Computed values

Sr2ScSbO6 (010) (P2_1/c), 5.7 Å film / DFT (r2SCAN) / E_vac − E_VBM 5.19 eV
CaZn2Sb2 (10-11) (P-3m1), 10.2 Å film / DFT (LDA) / E_vac − E_VBM 4.20 eV
Ag6TeO6 (R-3), (11-20) surface, 10.3 Å film / SG4 / E_vac − E_VBM 4.94 eV
GeTe, sheet / SOGGA (remark: doubtful) / E_vac − E_VBM 5.35 eV
CaHOF (100) (Pmn2_1), 10.6 Å film / r2SCAN+rVV10 / E_vac − E_VBM 6.06 eV
LaI3 (lanthanum iodide) (Cmcm), two-dimensional (2D) nanosheet, 3 layers / rVV10 / E_vac − E_VBM 5.99 eV
Ca2SF2 (11-20) (P-3m1), 9.7 Å film / HISS / E_vac − E_VBM 5.49 eV
RbBiF6 (R-3), (11-20) surface, 7.8 Å film / DFT-PBEsol / E_vac − E_VBM 9.79 eV
Hf4S4Te3Se, sheet / DFT (r2SCAN) / E_vac − E_VBM 5.27 eV
SrCaZnP2 (010) (Cmc2_1), 8.0 Å film / DFT (LDA) / E_vac − E_VBM 2.80 eV
PbCd3S4 (Cm), (010) surface, 10.5 Å film / N12 / E_vac − E_VBM 5.10 eV
K2ZrF6 (potassium hexafluorozirconate) (C2/c), (010)-oriented surface, 11.4 Å film / DFT-PBEsol / E_vac − E_VBM 7.14 eV
CaPtAs (110) (Pmc2_1), 3.9 Å film / DFT (r2SCAN) / E_vac − E_VBM 2.76 eV
Ag2CdSiSe2Te2 (110) (Fmm2), 9.1 Å film / hybrid DFT (HSE06) / E_vac − E_VBM 5.66 eV
HfZr2S6 (R-3), two-dimensional (2D) nanosheet, 1 layer / N12-SX / E_vac − E_VBM 7.02 eV
Al2Te3 (aluminum telluride) (Cc), (010)-oriented surface, 19.0 Å film / LAK / E_vac − E_VBM 5.22 eV